CH3CH2O* on tmm-precovered Ru(0001) (2.9 tmm/nm²), 1.02 nm² cell, tmm: trimethylenemethane by rev-vdW-DF2 => q_Bader(ads) -0.53 e, adsorption-induced work function shift Δφ -0.13 eV, highest harmonic wavenumber of the adsorbate 3022 cm-1
SiH3SiH2 adsorbed on a silicon-terminated CoSi2(111) slab precovered with 5.4 cobalt atoms per nm², 1.12 nm² surface supercell by rev-vdW-DF2 => q_Bader(ads) 0.12 e, adsorption-induced work function shift Δφ -0.13 eV, highest harmonic wavenumber of the adsorbate 2168 cm-1
CH2C(CH)CH2 adsorbed on the (100) facet of NiAl with Al as the terminating layer by rev-vdW-DF2 => q_Bader(ads) -2.17 e, Δφ on adsorption at 1.0 nm² per adsorbate -0.23 eV, highest harmonic wavenumber of the adsorbate 3063 cm-1
adsorption structure of CH4 on bare, non-hydroxylated β-Si3N4(10-10), molecularly adsorbed at 0.76 per nm² by r²SCAN+rVV10 => total Bader charge summed over the adsorbate atoms, net of nuclear charge 0.04 e, adsorption-induced change in vacuum level, ΔE_vac -0.41 eV
GaMe3 adsorbed on α-cristobalite SiO2(101) with 4.9 OCH3 per nm², molecularly adsorbed at 0.61 per nm² by r²SCAN+rVV10 (remark: at best metastable, as a reacted form is lower in r2SCAN+rVV10) => total Bader charge summed over the adsorbate atoms, net of nuclear charge -0.02 e, adsorption-induced change in vacuum level, ΔE_vac 0.46 eV
cyclo-CCH(O)CH2CH2CCHCH2CH2 adsorption structure on Rh(100) by rev-vdW-DF2 (remark: some starts fell apart, so it may be short-lived) => q_Bader(ads) -0.77 e, Δφ on adsorption at 1.16 nm² per adsorbate -0.97 eV, highest harmonic wavenumber of the adsorbate 2988 cm-1
CH2OH on the (211) surface of iridium precovered with 12.8 fluorine atoms per nm², 1.09 nm² surface supercell by rev-vdW-DF2 => q_Bader(ads) 0.37 e, adsorption-induced work function shift Δφ -0.13 eV, highest harmonic wavenumber of the adsorbate 3148 cm-1
CO2 on Si-terminated tetragonal MoSi2(112) with 7.3 preadsorbed O atoms per nm², 1.24 nm² surface supercell by rev-vdW-DF2 (remark: the surface itself rearranges; the layer rearranges into a lower form than its reference; the layer has a lower arrangement that the search missed; may include a further rebuilding of the surface) => q_Bader(ads) -1.55 e, adsorption-induced work function shift Δφ 0.29 eV